Crystal, Space group, Case, Theory, Remark, Result
Ta4Ti4SeS3, I4mm, -, DFT (LDA), -, electronic DOS in a window of about ±0.4 eV centered on the Fermi energy 0.587 states/eV per atom
intermetallic Nb11Ni, Immm, -, DFT-r2SCAN, -, electronic DOS in a window of about ±0.4 eV centered on the Fermi energy 1.052 states/eV per atom
intermetallic Hf3Rh6Zn2Ga, Immm, -, TM, -, electronic DOS in a window of about ±0.4 eV centered on the Fermi energy 0.450 states/eV per atom
α-Pt2Si, -, -, DFT-r2SCAN, -, electronic DOS in a window of about ±0.4 eV centered on the Fermi energy 0.252 states/eV per atom
Sn2Cd4SeTe5, P3m1, -, rSCAN, -, electronic DOS in a window of about ±0.4 eV centered on the Fermi energy 0.159 states/eV per atom
intermetallic Y6Pt3Al2Ga, C2, -, DFT-PBEsol, -, electronic DOS in a window of about ±0.4 eV centered on the Fermi energy 0.821 states/eV per atom; Hill-averaged shear modulus GH 28.36 GPa; aggregate Young's modulus Y (VRH) 76.49 GPa; max. Γ phonon freq. (computed cell) 300.7 1/cm; Y2PtAl–Y2PtGa mixing energy (Amm2 endmembers as reference) -2.533 meV atom⁻¹; VRH Poisson's ratio 0.349
TaWGeSi3, P4mm, -, BEEF-vdW, -, electronic DOS in a window of about ±0.4 eV centered on the Fermi energy 0.244 states/eV per atom
Ta9Sn2Pb, C2/m, -, SCAN+rVV10, -, electronic DOS in a window of about ±0.4 eV centered on the Fermi energy 0.635 states/eV per atom
intermetallic ZrPd8, I4/mmm, -, r2SCAN+SOC, -, electronic DOS in a window of about ±0.4 eV centered on the Fermi energy 0.840 states/eV per atom
intermetallic Sc2Au3Ag, P4mm, -, optB88-vdW, -, electronic DOS in a window of about ±0.4 eV centered on the Fermi energy 0.369 states/eV per atom
TaHfC, P-1, -, DFT-HSE06, doubtful: this method may have relaxed the cell to another structure than the given one, electronic DOS in a window of about ±0.4 eV centered on the Fermi energy 0.380 states/eV per atom
barium strontium nickel silicide (BaSr3Ni4Si4), I4mm, at p = 3 GPa, HSEsol+SOC, -, electronic DOS in a window of about ±0.4 eV centered on the Fermi energy 0.496 states/eV per atom
intermetallic SrMg2InGa, Fmm2, -, DFT-PBEsol, -, electronic DOS in a window of about ±0.4 eV centered on the Fermi energy 0.487 states/eV per atom; max. Γ phonon freq. (computed cell) 248.3 1/cm
TiTaNbC3, Imm2, -, DFT-PBEsol, doubtful: it relaxed to a cell whose proportions differ from the given one's by over 8%, electronic DOS in a window of about ±0.4 eV centered on the Fermi energy 0.315 states/eV per atom
intermetallic CuAuIn4, P4/mmm, -, WC, -, electronic DOS in a window of about ±0.4 eV centered on the Fermi energy 0.320 states/eV per atom
scandium sulfide (Sc3S4), C2/m, -, BEEF-vdW, -, electronic DOS in a window of about ±0.4 eV centered on the Fermi energy 0.329 states/eV per atom
calcium lanthanum indium oxide (Ca2LaInO), P4/mmm, -, DFT-r2SCAN, -, electronic DOS in a window of about ±0.4 eV centered on the Fermi energy 0.234 states/eV per atom; max. Γ phonon freq. (computed cell) 313.1 1/cm
tantalum tungsten nitride (Ta2WN3), P-62c, lattice fixed to that of Ta2NbN3, r2SCAN+SOC, -, electronic DOS in a window of about ±0.4 eV centered on the Fermi energy 0.348 states/eV per atom
SnGe7Pb4, P3m1, -, r2SCAN+rVV10, doubtful, electronic DOS in a window of about ±0.4 eV centered on the Fermi energy 0.231 states/eV per atom
niobium vanadium iridium oxide (NbVIr2O8), Immm, -, DFT (LDA), -, electronic DOS in a window of about ±0.4 eV centered on the Fermi energy 0.480 states/eV per atom; largest on-site spin moment 0.000 Bohr magnetons
Sc2Pd2Zn, C2/m, -, DFT-HSE06, -, electronic DOS in a window of about ±0.4 eV centered on the Fermi energy 0.504 states/eV per atom
intermetallic Ca6AgAuAl4, I4/mmm, lattice fixed to that of Ca6AgAuIn4, SOGGA, -, electronic DOS in a window of about ±0.4 eV centered on the Fermi energy 0.553 states/eV per atom
intermetallic Co2AlRu3Cu2, I4mm, -, DFT-r2SCAN, -, electronic DOS in a window of about ±0.4 eV centered on the Fermi energy 0.860 states/eV per atom; spin polarization P close to the Fermi level -15.88 %; max. Γ phonon freq. (computed cell) 324.7 1/cm; largest on-site spin moment 1.735 Bohr magnetons
intermetallic NbNi2, Fmmm, -, DFT-HSE06, -, electronic DOS in a window of about ±0.4 eV centered on the Fermi energy 0.359 states/eV per atom